With RPBE + defect scattering theory, we obtain for one added atom of carbon in CoSi₂ [Fm3̄m] (in a Co site, the original Co pushed off it) (remark: not checked against measurements; less reliable, as a host atom has left its site; another form may be the real one; probably only metastable against splitting into two defects) a residual resistivity per atomic percent in the dilute limit of 20.8 μΩ cm per at.%.